Simulation summary

When the etch step Cl(g) → Cl (on its neighbour Si), with none of the surface's bonds parted (the first reaction of Cl• near the C-Si back bond of (*Si)2(*SiCl)CCl; C in place of the reacting Si atom) on Si(100)-(2×1), with one Cl on each dimer atom (1.18 nm² cell) is calculated with r2SCAN+rVV10 (remark: without the halogen atom's spin-orbit coupling), the zero-point vibrational energy correction to the adsorption energy before reaction is 0.01 eV. We ran r2SCAN+rVV10 on the etch step (*Ge)2(*GeBr)GeBr + NH3(g) → (*Ge)2(*GeBr)Ge(NH2) + HBr(g) (NH3 replacing Br) on Ge(100)-(2×1):Br with one Br per dimer atom (computational cell spanning 1.28 nm² in the surface plane) and found that its ΔZPE_ads (before reaction) is 0.12 eV and its ZPE contribution to the overall reaction energy (reactants and products both separated) is -0.09 eV.